Simulation summary

o-HfO2 (#29), O-site C next to O-site C, charge -1, spin 1/2, on the O site with 4 Hf at a mean 2.18 Å and the O site with 4 Hf at a mean 2.18 Å, about C1 symmetry, nucleus: Hf with 5 O at 2.07 to 2.22 Å and 2 C at 2.14 to 2.18 Å, 2.18 Å from the atom with the most spin; HSE (remark: hardly checked against measurements for such a metal; the electron may be partly the host's own; the orbital term is left out, and may be large; the isotropic part lacks core polarization); ¹⁷⁷Hf principal hyperfine coupling constant (smallest in magnitude): -9.81 MHz; intermediate-magnitude principal value of the ¹⁷⁷Hf hyperfine tensor: -10.8 MHz; ¹⁷⁷Hf principal hyperfine coupling constant (largest in magnitude): -11.1 MHz
HfZrO4 (Pc), Al on Zr's site next to Y on Zr's site, polar orthorhombic phase, Hf and Zr in alternate (001) planes, charge -1, spin 1/2, about C1 symmetry, nucleus: Hf with 7 O at 2.06 to 2.32 Å, 3.58 Å from the atom with the most spin; HSE (remark: this charge is never the stable one; the isotropic part lacks core polarization); ¹⁷⁷Hf principal hyperfine coupling constant (smallest in magnitude): -3.88 MHz; intermediate-magnitude principal value of the ¹⁷⁷Hf hyperfine tensor: -4.76 MHz; ¹⁷⁷Hf principal hyperfine coupling constant (largest in magnitude): -4.87 MHz